YbTl3 [Pm-3m], (111) surface, 8.2 Å film / MVS / average DOS within approximately ±0.2 eV of the Fermi level 0.613 states/eV per atom
Ga$_{2}$Rh$_{2}$Ge [#164], (10$\bar{1}$0) face, 3.6 Å film / GGA-PBEsol / average DOS within approximately ±0.2 eV of the Fermi level 0.676 states/eV per atom
Cu$_{2}$Ni$_{7}$ [#189] / BEEF-vdW / average DOS within approximately ±0.2 eV of the Fermi level 1.562 states/eV per atom / spin polarization ratio near the Fermi energy -77.55 % / maximum site-projected spin moment 0.656 μ_B
dicobalt nitride [#58], (100) face, 8.4 Å film / HSE / average DOS within approximately ±0.2 eV of the Fermi level 0.296 states/eV per atom
Mo$_{2}$WV$_{2}$ [#166], (0001) face, 13.3 Å film / HSE / average DOS within approximately ±0.2 eV of the Fermi level 0.529 states/eV per atom
Hf2TaSe3Te3 [Cm], sheet, 2 layers / rVV10 / average DOS within approximately ±0.2 eV of the Fermi level 0.418 states/eV per atom
Mo$_{4}$Ta$_{3}$ [#139], (001) face, 11.2 Å film / GGA-PBEsol / average DOS within approximately ±0.2 eV of the Fermi level 1.553 states/eV per atom
PtRhRu$_{2}$ [#99], (110) face, 7.6 Å film / WC / average DOS within approximately ±0.2 eV of the Fermi level 1.305 states/eV per atom